First-principles data

TiPdGe (P31m, No. 157), Si_Pd defect, 1 in 9 by r2SCAN+SOC (remark: doubtful: it includes the strain energy of another functional's geometry) → substitution energy E_sub 1.71 eV
B2 ScRu (Pm-3m, No. 221), Mn_Sc defect, 1 in 16 by r2SCAN → lattice constant a 3.188 Å, average distance from the impurity site to the 8 nearest atoms 2.692 Å, relative change in mean atomic volume -1.103 %
Sr2Zn2BiAsF2 (Imma, No. 74) by SevenNet-0 (machine-learned potential) (remark: doubtful: the cell is unstable against strain in DFT) → GH 12.30 GPa, Hill-averaged Young's modulus 33.97 GPa, Hill-averaged Poisson ratio 0.380, longitudinal wave speed cL in a polycrystal 3.282 km s⁻¹, transverse acoustic velocity vT in polycrystalline form 1.442 km s⁻¹, elastic Debye temperature θD 172.9 K
Ca2AgZn5 (P21/m), neutral Ag interstitial, 32-atom cell by TM → DOS near EF (about ±0.4 eV) 0.464 states/eV per atom
Sn5S6Se4 (P3m1, No. 156), V_S^0 defect (site 5 of 6), 45-atom cell, from the pure elements by rVV10 → energy of formation 1.23 eV
Y3Zn2Ga4 (C2/m, No. 12), Ta_Y defect (site 2 of 2), 1 in 9 by LDA (remark: doubtful: it includes the strain energy of another functional's geometry) → substitution energy E_sub 2.02 eV
SrIrSi (P2_13, No. 198) by r2SCAN+D3(BJ) → atomic volume 22.3 A^3/atom
Mo2RuNiSi2 (R3m, No. 160), V_Si^0 defect (10-fold site), 24-atom cell by HSE06 → DOS near EF (about ±0.4 eV) 0.398 states/eV per atom, electron spin polarization in an energy window around EF 56.59 %, total spin magnetic moment of the cell 3.946 μB, largest atomic spin magnetic moment 0.915 μB